Computed values

We ran r2SCAN+rVV10 on a surface Ta atom (bonded to 10 Ta, and to N of the adsorbate; 0.1 Å above the adsorbate-free surface's top heavy atom) beside intact adsorbed aniline on clean Ta(110) surface (surface coverage 0.81 nm⁻²) and found that its shortest bond length Ta-Ta is 2.76 Å, its longest bond length Ta-Ta is 3.44 Å and its bond length Ta-N (to the adsorbate) is 2.31 Å.

We ran optB88-vdW//rev-vdW-DF2 on Si$_2$Cl$_6$ adsorbed on a Ni/Si-terminated NiSi(111) slab already carrying 1.9 Me-amd per nm² (1.54 nm² cell, Me-amd: N,N'-dimethylacetamidinate) (remark: the same calculation in rev-vdW-DF2 missed its lab check on clean surfaces; the search may have missed a lower arrangement of the layer) and found that its adsorption energy (negative if bound) is -0.93 eV.

We ran HSE06+D3(BJ) on interstitial O near the interface of amorphous SiO2 on monolayer MoS2 (0.1 Å into the monolayer MoS2 from interface 1, bonded to 1 S at charge 0, bonded to 1 S at charge -2, Fermi level at the VBM of monolayer MoS2, against O2 molecules) (remark: one site in one model; a charge may be bound only by the small cell; not checked against measurements) and found that its formation energy (charge -1) is 1.46 eV.

We ran dielectric-dependent range-separated hybrid r2SCAN on Ti_S defect in a free-standing 1T-HfS$_2$ monolayer (remark: the same atoms are lower as another defect; such values missed their lab check) and found that its transition level above valence band (+1/0) is 2.31 eV, its transition level below conduction band (+1/0) is 0.74 eV, its transition level relative to the vacuum level (+1/0) is -5.18 eV, its transition level above valence band (0/-1) is 2.71 eV, its transition level below conduction band (0/-1) is 0.34 eV and its transition level relative to the vacuum level (0/-1) is -4.78 eV.

We ran RPBE ΔSCF on r2SCAN+rVV10 geometries on a Cl atom (bonded to Al of the surface) of the adsorbed product of the step BCl3 → BCl2* + Cl* on bare Al(111) (coverage 0.91 per nm²) (remark: its lab check passed, but had no case like this; the product may have lower forms) and found that its core-level Cl 2p3/2 binding energy (from the Fermi level, calibrated to one measured line) is 198.10 eV.

When the Pt(111)/w-Al$_{0.67}$Sc$_{0.33}$N(0001)/Pt(111) capacitor in short circuit (8 cation planes, ordered alloy, rarer cation in zigzag chains, fcc Pt strained to fit, abrupt single-domain slab, top electrode terminated by an Ti plane in place of its first Pt plane, P pointing toward the top interface) is calculated with LDA on r2SCAN+rVV10 geometries (remark: not checked against measurements; an electrode reconstructed), the out-of-plane electric field in the film (negative if it opposes the polarization) is -4.7 MV/cm.

When an O atom (in HO2; bonded to H and O, and to Zn of the surface; donating an H bond to O) of the adsorbed product of the step OH* + H2O2 → OOH* + H2O on hydroxylated wurtzite ZnO(0001), with 5.6 bridging OH per nm² (coverage 0.92 per nm²) is calculated with r2SCAN ΔSCF on r2SCAN+rVV10 geometries (remark: the slab has an unscreened polarization field; the slab's own field lowers the top's lines by roughly 0.2 eV against the substrate's; the product may have lower forms), the initial-state part of the O 1s shift (relative to the substrate's own line) is 1.60 eV.

When aluminum-site hafnium paired with aluminum-site zinc in α-alumina (charge +1, spin 1/2, about C1 symmetry, nucleus: Zn with 6 O at 1.91 to 2.19 Å, part of the defect, 1.95 Å from the atom with the most spin) is calculated with r2SCAN on HSE06 geometries (remark: HSE06, which gave the structure, may spread the hole too far), the quadrupole coupling eQVzz/h of ⁶⁷Zn is 34.1 MHz and the net spin on the atom (in its Voronoi cell) is 0.119 electrons.

We ran r2SCAN meta-GGA on an In atom (bonded to 5 O; 2.94 Å from the defect) at an O vacancy with one H 2.6 Å away (charge -1; as H on metal; the missing O was bonded to 3 In; the metals nearest to the vacant site are In at 1.9 Å, In at 2.2 Å, In at 2.3 Å, In at 2.9 Å and Zn at 3.2 Å) in amorphous indium gallium zinc oxide with an atomic ratio of In:Ga:Zn = 10:1:1 (remark: not checked against measurements; a learned potential made the glass; it may ionize in a larger cell; metals trap two of the electrons, and in HSE06 such forms are almost never as stable as charge +1; without the cell's charged background, about 0.2 eV higher per unit of positive charge; with the core hole its sign may differ) and found that its initial-state In 1s binding-energy shift (relative to its element's mean in the defect-free film) is 0.23 eV and its initial-state In 1s binding-energy shift (relative to the same atom without the defect) is 0.06 eV.

When dissolved Pd in tungsten carbide [P-6m2, hexagonal] (rich limits from the elemental reference phases or the onset of spontaneous vacancy formation, neglecting secondary compound phases) is calculated with PBEsol on r2SCAN geometries (remark: the same calculation in r2SCAN missed its lab check; this route is in doubt), the equilibrium activation energy of diffusion by C vacancies, from its most stable site (W-rich) is 8.85 eV and the equilibrium activation energy of diffusion by C vacancies, from its most stable site (C-rich) is 10.32 eV.

When the reactant complex of the gas-phase ligand exchange Pt(CH3)3Cp + AlCl3 → Pt(CH3)3Cl + AlCpCl2 (S = 0) is calculated with ωB97X-D3(BJ), the entropy at 298 K and 1 bar relative to the separated reactants is -178.4 J/(mol K) and the total Hirshfeld charge on the first reactant's atoms is 0.35 e.

We ran HSE06 hybrid DFT on silicon-site vanadium in β-silicon carbide (3C polytype, charge -1, spin 1, about Td symmetry, nucleus: V with 4 C at 2.02 Å, part of the defect and with the most spin) (remark: transition-metal guests' couplings missed their lab check; the orbital term is left out, and may be large) and found that its isotropic ⁵¹V hyperfine coupling a is -68.7 MHz and its axial ⁵¹V hyperfine coupling b (A∥ = a + 2b) is 0.00 MHz.

We ran DD-PBE0 on HSE06 geometries on gallium on the zinc site paired with zinc-site lithium in IGZO [P2/m, monoclinic] (Ga and Zn ordered in rows, charge +1, spin 1/2, about C1 symmetry, nucleus: Ga with 5 O at 1.87 to 2.15 Å, part of the defect, 4.14 Å from the atom with the most spin) (remark: the isotropic part lacks core polarization) and found that its isotropic ⁶⁹Ga hyperfine coupling a is -2.58 MHz and its axial ⁶⁹Ga hyperfine coupling b (A∥ = a + 2b) is 0.23 MHz.

We ran LC-ωPBE-D3(BJ)/SMD//B3LYP-D4 on the aqueous cleavage of the Zn-O bond of Zn(OH)(H2O)2-OZn(OH)(H2O)2 (a cluster model of an oxide of In, Ga, Zn or Sn, such as IGZO or ITO) by two HF (extra explicit H2O: 3, etchant: 1 mol/L, preassociated, pathway: metal binds incoming ligand first) (remark: this method missed its lab check; the metal has fewer neighbors than in many solids, so may react far more easily than its film; the metal may hold too few waters; ωB97M-V's barriers on metals are below measured ones; forms with a further bridge, which can be much lower, were left out) and found that its Gibbs energy barrier at 25 °C (largest rise from the reactants or any minimum reached first) is 43.9 kJ/mol and its log10 of the Eyring rate per bond in s⁻¹ (25 °C, 1 mol/L of preassociated etchant) is 5.1.

When interstitial Co in a-C:H (36 at.% H) (Fermi level at the middle of the band gap) is calculated with HSE06 on r2SCAN geometries (remark: not checked against measurements; the glass is a bond-switching model; charge or spin leaves the guest in some cells), the most stable charge state is 0.00 e.

When one CO2 molecule in GeS$_2$ in the amorphous state (deepest energy well in a single cell, centered 3.4 Å from the closest atom of the undisturbed matrix, with a closest contact of 3.19 Å between O and S) is calculated with r2SCAN+rVV10 (remark: not checked against measurements; a learned potential made the glass), the solution energy (from the free gas, negative if bound) is -0.40 eV and the zero-point correction to the solution energy is 0.01 eV.

We ran r2SCAN meta-GGA on an O atom (bonded to 1 In and 3 Zn; 2.98 Å from the defect) at an O vacancy holding two H (charge 0; as two H on metals; the missing O was bonded to 2 In and 2 Zn; nearest metals Zn at 1.9 Å, In at 2.4 Å, Zn at 2.6 Å, In at 2.8 Å and Zn at 3.0 Å) in In-Zn-O in the amorphous phase (In:Zn at. ratio 1:2) (remark: such values missed their lab check; a learned potential made the glass) and found that its quadrupole coupling C_Q of ¹⁷O is -3.46 MHz and its field-gradient asymmetry η is 0.39.

We ran rev-vdW-DF2 on the AlCl₃/IrAl(110) adsorption system (Al/Ir-terminated, precovered with 15.6 Ir atoms nm⁻²) (1.02 nm² cell) (remark: an adsorbed state may be short-lived) and found that its net Bader charge on the adsorbate is 0.28 e, its work function change on adsorption is 0.40 eV and its highest harmonic wavenumber of the adsorbate is 517 cm-1.

We ran HSE06+D3(BJ) on a twofold-coordinated O with a dangling bond (bonded to two Hf) near the a-HfO$_2$/monolayer-WSe$_2$ interface (within non-crystalline HfO$_2$, 1.6 Å from interface no. 1) (remark: one site in one model; one charge is only metastable; this method missed its lab check; includes rebonding) and found that its mass-weighted displacement ΔQ between the charge states (0/-1) is 7.9 amu^½ Å.

When interstitial O at the As core of the 30° Shockley partial in boron arsenide [F-43m, cubic] (Burgers vector 1/6⟨112⟩, line along ⟨110⟩, glide plane (111), core structure: glide set, with its core atoms paired along the line, one defect per 13.5 Å of line) is calculated with HSE06 on r2SCAN geometries (remark: not checked against measurements), the most stable charge state (at the core, Fermi level at mid-gap) is 0.00 e and the most stable charge state (in the bulk, Fermi level at mid-gap) is 0.00 e.

When the elementary step Si$_3$H$_8$* → SiH$_3$SiH$_2$SiH$_2$* + H* on the Co/Si-terminated CoSi(100) surface precovered by 1.3 iPr-amd nm⁻² (1.56 nm² cell, iPr-amd: N,N'-diisopropylacetamidinate) is calculated with harmonic transition-state theory on r2SCAN+rVV10//rev-vdW-DF2 (remark: the same calculation in rev-vdW-DF2 missed its lab check on clean surfaces' barriers; no saddle, as the path falls straight to the products; the slab's lower magnetic state isn't used), the log10 of the backward rate constant in s⁻¹ (300 °C, per site at unit coverages) is 10.8 and the log10 of the reaction probability per collision from the gas (300 °C, if the layer doesn't block it) is 0.0.

When interstitial H in non-crystalline Sn-Zn oxide of metal ratio Sn:Zn = 1:1 (155-atom cell, configuration 6, Fermi energy at the conduction band edge, ½H$_2$ reference) is calculated with DD-PBE0 (remark: a learned potential made the glass; not checked against measurements; includes a lasting rearrangement of the glass), the formation energy at the most stable site (charge -1, as a hydroxyl beside two trapped electrons) is 0.40 eV.

We ran HSE06 on r2SCAN+rVV10 geometries on Janus monolayer PbGeSe$_2$ of SnS type with Ge–Se in the top sublayer and Pb–Se in the bottom sublayer (polar initial guess, then relaxed) (remark: not checked against measurements; another form is lower than the polar one) and found that its valence band maximum relative to the vacuum above (at 0.83 of the way from Γ to X) is -5.350 eV and its conduction band minimum relative to the vacuum above (at Y) is -3.871 eV.

When the band of the Si-O stretch of O bonded to Si and Zn (one mode per cell) at the reacting site after the step O-SiMe3* + ZnEt2 → O-ZnEt* + SiMe3Et (earlier: SiMe3(NMe2) binds at O-H and loses NMe2 as HNMe2) on α-cristobalite SiO$_2$(101) surface with 4.9 single silanol groups per nm² (1.6 nm² per periodic cell) is calculated with DFT (PBEsol) (remark: such values missed their lab check in r2SCAN+rVV10; the product may have lower forms), the harmonic wavenumber is 1067 cm-1.

When the reaction CH3CH2OH* → CH3CH2O* + H* on Mo(110) precovered with 4.5 N(CH3)2 per nm² (1.12 nm² cell) is calculated with r2SCAN+rVV10//rev-vdW-DF2 (remark: not checked against measurements; the layer rearranges into a higher form than its reference, and a lower one may exist), the reaction energy (each species adsorbed separately) is -1.84 eV.

We ran r2SCAN meta-GGA on an N vacancy with added H near the interface of HfO2 on GaN(0001) (1.5 Å into the GaN from interface 1, the Ga face, (0001), of GaN against HfO2) (remark: one site in one model; the passivant doesn't stay bonded at the defect; its depth differs with its charge; this method missed its lab check) and found that its O-H bond length (charge state +4) is 1.029 Å, its harmonic O-H stretch wavenumber (charge state +4) is 2451 cm-1, its harmonic O-D stretch wavenumber (charge state +4) is 1784 cm-1 and its anharmonic O-D stretch wavenumber (charge state +4) is 1382 cm-1.

When Ga on Mo's site in Mo3Si [Pm-3n] (rich limits set by the pure elements or spontaneous vacancies, ignoring other compounds) is calculated with r2SCAN meta-GGA (remark: not checked against measurements), the solution energy (Mo-rich, Ga from bulk Ga) is 1.80 eV and the solution energy (Si-rich, Ga from bulk Ga) is 1.36 eV.

When a recoiling Si atom in Si2N2O (sinoite structure, axes c < b < a, bonded to 3 N and 1 O, 200-atom cell at 0 K, kicked along [0.15 0.22 -1], 48° from pointing at a bonded neighbour, on a line that passes 0.8 Å from the N atom 3.1 Å ahead, one trajectory after a recoil of 61.6 eV) is calculated with r2SCAN molecular dynamics, the kinetic energy of the struck atom (at 37.16 fs) is 3.63 eV, the kinetic energy of the struck atom (at 54.68 fs) is 0.49 eV, the kinetic energy of the struck atom (at 83.12 fs) is 1.16 eV, the kinetic energy of the struck atom (at 123.6 fs) is 1.57 eV, the kinetic energy of the struck atom (at 183.64 fs) is 0.33 eV and the kinetic energy of the struck atom (at 275.7 fs) is 0.09 eV.

We ran HSE06 hybrid DFT on Al substituting for Mo adjacent to V_S in free-standing monolayer 2H-MoS$_2$ and found that its highest stable charge is 1 e and its lowest stable charge is -1 e.

We ran transition-state theory on HSE06-D3(BJ)//r2SCAN+rVV10 on the etch step *NH + HI(g) → I (on 1 Al) + *NH-H (HI splitting its H-I bond) on AlN(10-10) with all outermost Al and N atoms singly capped by F and H respectively (A$_{cell}$ = 0.93 nm²) (remark: not checked against measurements) and found that its log10 of the rate of crossing the barrier in s⁻¹ (from the gas at 1 Torr, per free site, 25 °C) is -31.0, its log10 of the rate of crossing the barrier in s⁻¹ (from the gas at 1 Torr, per free site, 250 °C) is -16.9, its log10 of the rate of crossing the barrier in s⁻¹ (from the gas at 1 Torr, per free site, 600 °C) is -9.2, its log10 of the rate constant of crossing the barrier in s⁻¹ (from the adsorbed state, 25 °C) is -29.3, its log10 of the rate constant of crossing the barrier in s⁻¹ (from the adsorbed state, 250 °C) is -11.8 and its log10 of the rate constant of crossing the barrier in s⁻¹ (from the adsorbed state, 600 °C) is -2.5.

We ran r2SCAN meta-GGA on an H atom (neighbours In at 1.78 Å (which has 5 O); nearest O at 2.61 and 2.73 Å) at interstitial H (charge -1; as H on metal; nearest metals In at 1.8 Å, Zn at 2.7 Å, In at 2.8 Å, Zn at 2.9 Å and Zn at 2.9 Å) in In-Zn-O in the amorphous phase (In:Zn at. ratio 1:5) (remark: such values missed their lab check, which had only other elements; a learned potential made the glass; usually not the lowest form at this charge; includes a lasting rearrangement of the glass) and found that its quadrupole coupling C_Q of ²H is 0.047 MHz and its field-gradient asymmetry η is 0.04.

We ran HSE06 on r2SCAN geometries on an O atom (bonded to 3 In and 1 Zn; 2.63 Å from the defect) at interstitial H (charge +1; as a hydroxyl; nearest metals Zn at 2.3 Å, In at 2.4 Å, In at 2.4 Å, In at 2.6 Å and In at 3.7 Å) in In-Zn-O in the amorphous phase (In:Zn at. ratio 5:1) (remark: such values missed their lab check; a learned potential made the glass) and found that its quadrupole coupling C_Q of ¹⁷O is 2.93 MHz.